DFT results

Compound & Symmetry & Method & RMS displacement of Ag along one axis at 298 K (r2SCAN+rVV10) [Å] \\
\hline
ordered AgTe0.5S1.5 & Cc & r2SCAN+rVV10, harmonic & 0.1949 \\
AgS2 & Pa-3 & r2SCAN+rVV10, harmonic & 0.1149 \\